First-principles data

According to ωB97M-V//ωB97X-D3(BJ), the gas-phase dissociative ionization e⁻ + BH3(NHMe2) → BH2(NHMe2)⁺ + H + 2 e⁻ (remark: not checked against measurements) has a thermochemical threshold energy at 0 K of 9.55 eV.

According to B2GP-PLYP-D3(BJ)//ωB97X-D3(BJ), the gas-phase dissociative electron attachment e⁻ + SiF3(NEtMe) → SiF2(NEtMe)⁻ + F (remark: not checked against measurements) has a thermochemical threshold energy at 0 K of 5.25 eV.

At the ωB97M-V//ωB97X-D3(BJ) level, the gas-phase dissociative electron attachment e⁻ + SH(NEt2) → S(NEt2)⁻ + H (remark: not checked against measurements) shows a thermochemical threshold energy at 0 K of 1.66 eV.

According to B2GP-PLYP-D3(BJ)//ωB97X-D3(BJ), the gas-phase ion-pair formation e⁻ + RuO3F2 → RuO2F2⁺ + O⁻ + e⁻ (remark: not checked against measurements; spin-contaminated) has a thermochemical threshold energy at 0 K of 10.70 eV.

At the PBE0-D3(BJ)//ωB97X-D3(BJ) level, the gas-phase dissociative electron attachment e⁻ + InMe(OH2) → In(OH2) + CH3⁻ (remark: not checked against measurements) shows a thermochemical threshold energy at 0 K of 2.30 eV.

According to B2GP-PLYP-D3(BJ)//ωB97X-D3(BJ), the electron-attachment-induced fragmentation of vapor-phase SnHF$_2$ into SnHF⁻ and neutral F (remark: not checked against measurements) has a thermochemical threshold energy at 0 K of 2.33 eV.

According to ωB97M-V//ωB97X-D3(BJ), the gas-phase dissociative electron attachment e⁻ + CuCp(NCMe) → Cu(NCMe)⁻ (as loosely held pieces) + Cp (NCMe: acetonitrile) (remark: not checked against measurements) has a thermochemical threshold energy at 0 K of 2.22 eV.

At the ωB97M-V//ωB97X-D3(BJ) level, the reaction As(OH)$_3$(g) + e⁻ → As(OH)$_2$⁺(g) + OH(g) + 2e⁻ (remark: not checked against measurements) shows a thermochemical threshold energy at 0 K of 11.35 eV.

According to CCSD(T)//ωB97X-D3(BJ), O$_2$⁺ formation from gas-phase HO$_2$ (e⁻ + HO$_2$ → O$_2$⁺ + H + 2e⁻) (parent molecule: hydroperoxyl radical) (remark: not checked against measurements) has a thermochemical threshold energy at 0 K of 14.08 eV.

According to r2SCAN-D4//ωB97X-D3(BJ), the gas-phase electron-impact dissociative ionization e + AlCl2(PH3) → AlCl2⁺ + PH3 + 2e (remark: not checked against measurements) has a thermochemical threshold energy at 0 K of 8.55 eV.

According to B2GP-PLYP-D3(BJ)//ωB97X-D3(BJ), gas-phase NH$_2$⁺ formation via e⁻ + NbO(NH$_2$)$_2$ → NbO(NH$_2$) + NH$_2$⁺ + 2e⁻ (remark: not checked against measurements) has a thermochemical threshold energy at 0 K of 15.64 eV.

At the CCSD(T)//ωB97X-D3(BJ) level, the gas-phase dissociative electron attachment e⁻ + Ga(iPr) → Ga + iPr⁻ (remark: not checked against measurements) shows a thermochemical threshold energy at 0 K of 2.50 eV.

At the CCSD(T)//ωB97X-D3(BJ) level, the gas-phase dissociative ionization e⁻ + NHiPr → (CH3)2CNH⁺ + H + 2 e⁻ (parent molecule: isopropylaminyl radical) (remark: not checked against measurements) shows a thermochemical threshold energy at 0 K of 10.11 eV.

At the ωB97M-V//ωB97X-D3(BJ) level, the gas-phase ion-pair process e⁻ + W(CO)$_4$(PF$_3$) → W(CO)$_4$⁺ + PF$_3$⁻ + e⁻ (remark: not checked against measurements; far from the other functionals) shows a thermochemical threshold energy at 0 K of 9.97 eV.

At the B2GP-PLYP-D3(BJ)//ωB97X-D3(BJ) level, the gas-phase dissociative electron attachment e⁻ + SiH2(NHtBu)2 → SiH(NHtBu)2 + H⁻ (remark: not checked against measurements) shows a thermochemical threshold energy at 0 K of 3.38 eV.

According to PBE0-D3(BJ)//ωB97X-D3(BJ), the gas-phase dissociative ionization e⁻ + BMe2(OtBu) → BMe(OtBu)⁺ + CH3 + 2 e⁻ (remark: not checked against measurements) has a thermochemical threshold energy at 0 K of 9.45 eV.

According to r2SCAN-D4//ωB97X-D3(BJ), Ga(OH)$_2$⁺ formation from gas-phase GaH(OH)$_2$ (e⁻ + GaH(OH)$_2$ → Ga(OH)$_2$⁺ + H + 2e⁻) (remark: not checked against measurements) has a thermochemical threshold energy at 0 K of 11.15 eV.

At the r2SCAN-D4//ωB97X-D3(BJ) level, the gas-phase dissociative electron attachment e⁻ + Ge(OH)(OiPr) → Ge(OH) + OiPr⁻ (remark: not checked against measurements) shows a thermochemical threshold energy at 0 K of 2.24 eV.

At the PBE0-D3(BJ)//ωB97X-D3(BJ) level, the gas-phase dissociative electron attachment e⁻ + SnMe3Cl → SnMe3⁻ + Cl (remark: not checked against measurements) shows a thermochemical threshold energy at 0 K of 2.76 eV.

According to r2SCAN-D4//ωB97X-D3(BJ), the gas-phase dissociative electron attachment e⁻ + Si2H5(NiPr2) → SiH3SiH2NCH(CH3)2⁻ + iPr (parent molecule: (diisopropylamino)disilane) (remark: not checked against measurements) has a thermochemical threshold energy at 0 K of 1.02 eV.

At the PBE0-D3(BJ)//ωB97X-D3(BJ) level, the reaction SiCl$_2$(NiPr$_2$)(g) + e⁻ → SiCl$_2$⁺(g) + NiPr$_2$(g) + 2e⁻ (remark: not checked against measurements) shows a thermochemical threshold energy at 0 K of 11.71 eV.

At the PBE0-D3(BJ)//ωB97X-D3(BJ) level, the F⁻ + CHF$_2$CF$_2$CHF⁺ ion-pair channel of gas-phase CHF$_2$CF$_2$CHF$_2$ under electron impact (parent molecule: 1,1,2,2,3,3-hexafluoropropane) (remark: not checked against measurements) shows a thermochemical threshold energy at 0 K of 10.84 eV.

At the B2GP-PLYP-D3(BJ)//ωB97X-D3(BJ) level, dissociative electron attachment to gas-phase TaH$_2$F$_3$ yielding F⁻ and TaH$_2$F$_2$ (remark: not checked against measurements) shows a thermochemical threshold energy at 0 K of 2.45 eV.

At the ωB97M-V//ωB97X-D3(BJ) level, the gas-phase dissociative ionization e⁻ + GaMeEt → GaMe⁺ + C2H5 + 2 e⁻ (remark: not checked against measurements) shows a thermochemical threshold energy at 0 K of 8.97 eV.